| compound | space group | case | functional | result |
|---|---|---|---|---|
| NiFeHf | #115 | 2 + 2 superlattice | MACE-MPA-0 (machine-learned potential) | heat of formation -0.40 eV per atom |
| TlKOSe | #25 | - | PBE+D3(BJ) | heat of formation -0.73 eV per atom |
| Co6AgIr | P-6m2 | 1 + 1 superlattice | PBE | crystal density 11.12 g/cm³; average nearest-neighbour interatomic distance 2.506 angstrom; a-axis length 5.207 angstrom; unit cell dimension c 4.159 angstrom; average nearest-neighbor distance around Ir (CN = 12) 2.602 angstrom; average nearest-neighbor distance around Ag (CN = 12) 2.613 angstrom |
| CuAu-ordered GaSb0.5As0.5 | - | 1 + 1 superlattice | PBE | atomic volume 26.9 Å^3/atom |